When monoclinic F₁₁Ga₃N₂O₂ (C2/m) is calculated with HSE06 hybrid DFT, the calculated minimum vertical gap between the valence and conduction bands is 5.29 eV. When trigonal Al₂C₂Sc (P3̄m1) is calculated with r2SCAN+D4, the shear elastic modulus is 136 GPa and the E-modulus is 323 GPa. When B2O3 (phase not stated) is measured, the mean surface energy is 0.096 J/m² (solid). We ran r2SCAN meta-GGA on the (010) surface of β-B2O3 (Cmc21) and found that its γ_surf is 0.63 J m-2. We ran r2SCAN, from the Fermi surface on YMgTe2 (P-3m1) and found that its r2SCAN mean plasma frequency ωp is 3.28 eV. When tetragonal Ga₂SiTe (I4̄2d) is calculated with HSE06+D3, the net magnetization is 0.00 μ_B/atom. When HfNb6Mo5 (P3m1) is calculated with r2SCAN meta-GGA, the calculated VBM–CBM gap is 0.00 eV. When orthorhombic HNi₂ (Pnnm) is calculated with r2SCAN meta-GGA, the shear elastic modulus is 71 GPa and the E-modulus is 192 GPa. When CuBeO2 (P42/mmc) is calculated with r2SCAN+U, the shear elastic modulus is 68 GPa and the E-modulus is 182 GPa. When triclinic GeMnO₅Sn (P1̄) is calculated with r2SCAN+U, the calculated minimum vertical gap between the valence and conduction bands is 1.84 eV. When the (201) face of monoclinic AsMg₂NaS₄Y₂ (C2/m) is calculated with r2SCAN meta-GGA, the γ_surf is 0.58 J m-2. Experiment gives GeTa3 (Fe3P type, I-4) a density of 14.83 g/cm³ (X-ray density, X-ray powder diffraction). We ran DFT (PBEsol) on Ti3P-type GeTa₃ and found that its density ρ is 15.06 g/cc, its E_compound − E_competing phases is -31 meV per atom and its total density of states (TDOS) at EF is 0.54 per eV per atom. When B2CS (I-42d) is calculated with r2SCAN meta-GGA, the largest principal value of the r2SCAN BTE lattice thermal conductivity tensor at 300 K is 146.69 W m-1 K-1, the κL (avg., isotopically pure, 300 K, r2SCAN-BTE) is 156.17 W m-1 K-1, the four-phonon scattering rate of heat-carrying phonons normalized to their total rate at 300 K (Boltzmann equation, r2SCAN functional) is 1.0 %, the κ-weighted median phonon MFP (r2SCAN, BTE, 300 K) is 160.8 nm, the κL along a at 300 K (BTE, r2SCAN) is 131.39 W m-1 K-1 and the κ_lat,b (300 K, BTE, r2SCAN) is 131.39 W m-1 K-1. When Chevrel phase CaMo₆S₈ is calculated with r2SCAN meta-GGA, the formation energy per atom is -1.03 eV/atom. When monoclinic Al₄Rb₂SnTe₈ (C2) is calculated with r2SCAN meta-GGA, the net magnetization is 0.00 μ_B/atom. When Hf2Zr2CuAu (Cmmm) is calculated with r2SCAN meta-GGA, the formation energy per atom is -0.28 eV/atom. When orthorhombic B₂MgRuTc (Pmc2₁) is calculated with DFT (PBEsol), the formation energy per atom is -0.27 eV/atom. When the (110) face of monoclinic Cs₂GeTe₃ (C2/m) is calculated with r2SCAN+rVV10, the γ_surf is 0.21 J m-2. We ran HSE06 hybrid DFT on rhombohedral O₆SiSn₂Ti (R3m) and found that its net magnetization is 0.00 μ_B/atom. When trigonal Cd₄LiMg₂Te₈Y (P3̄m1) is calculated with HSEsol, the calculated VBM–CBM gap is 1.89 eV. When tetragonal Ir₂SiY₅ (I4/mcm) is calculated with r2SCAN meta-GGA, the bulk modulus is 74 GPa. When the (01-1) surface of LiMoOBr2F3 (P-1) is calculated with r2SCAN+rVV10, the γ_surf is 0.16 J m-2. When rhombohedral SrTe₄Y₃ (R3̄m) is calculated with r2SCAN+rVV10, the volume is 30.7 A^3/atom. We ran r2SCAN's bands fitted to HSE06's (with spin-orbit coupling) on monoclinic In₄S₃ (C2/m) (temperature: 600, bands: hse06, carriers: holes, doping: 19) and found that its input bandgap (HSE06+SOC) is 1.09 eV. We ran r2SCAN meta-GGA on hexagonal Li₂RuSi₃ (P6₃/mmc) and found that its formation energy per atom is -0.34 eV/atom.